Calculated properties

elementary step Si$_{2}$H$_{6}$_ad → 2 SiH$_{3}$_ad on Mo(110) with an O precoverage of 8.0 × 10¹⁴ atoms/cm², lateral cell area: 1.12 nm² | harmonic transition-state theory on RPBE//rev-vdW-DF2 (remark: the layer rearranges into a higher form than its reference, and a lower one may exist; an adsorbed state may be short-lived) | log10 of the backward rate constant in s⁻¹ (300 °C, per site at unit coverages): 4.2